Simulation summary

1. Mo2Co in Fm-3m: r²SCAN (remark: not the ground state; doubtful) net magnetic moment μ 0.52 Bohr magnetons per atom
2. orthorhombic Ca1 Cu3 Zn2 in Cmmm, ε = +3% along [100], all other strain components zero: SCAN (remark: doubtful: the k-mesh, or the interpolation on it, may be too coarse) N(E) within ~0.2 eV of EF 0.428 states/eV per atom